| Compound | Symmetry | Functional | Computed least direct gap [eV] |
|---|---|---|---|
| Be2PF | R-3m | DFT-HSE06 | 3.65 |
| Tl$_{4}$Bi$_{3}$Cu$_{3}$O$_{8}$ | P1 | DFT-HSE06 | 1.89 |